According to transition-state theory with Eckart tunneling on ωB97M-V//ωB97X-D3(BJ), the exchange reaction RhF6(g) + Zn(C2H5)2(g) → Rh(C2H5)F5(g) + Zn(C2H5)F(g) (remark: not checked against measurements; in ωB97M-V at 300 °C it's limited by collisions, so only an upper bound; overstated, as the saddle lies below the reactants; the pair may be trapped as a complex; another path may be far faster) has a log10 of the rate constant in cm³ molecule⁻¹ s⁻¹ (100 °C, high-pressure limit) of -9.6, a log10 of the rate constant in cm³ molecule⁻¹ s⁻¹ (200 °C, high-pressure limit) of -9.6, a log10 of the rate constant in cm³ molecule⁻¹ s⁻¹ (300 °C, high-pressure limit) of -9.5 and a log10 of the rate constant in cm³ molecule⁻¹ s⁻¹ (400 °C, high-pressure limit) of -9.5.

At the transition-state theory with Eckart tunneling on r²SCAN-D4//ωB97X-D3(BJ) level, the gas-phase oxidative addition Pt(CH3)2(CO)2 + CH4 → PtH(CH3)3(CO)2 (remark: the same calculation in ωB97M-V missed its lab check on rates; may be far slower at low pressure) shows a log10 of the rate constant in cm³ molecule⁻¹ s⁻¹ (100 °C, high-pressure limit) of -44.1, a log10 of the rate constant in cm³ molecule⁻¹ s⁻¹ (200 °C, high-pressure limit) of -37.6, a log10 of the rate constant in cm³ molecule⁻¹ s⁻¹ (300 °C, high-pressure limit) of -33.2 and a log10 of the rate constant in cm³ molecule⁻¹ s⁻¹ (400 °C, high-pressure limit) of -30.1.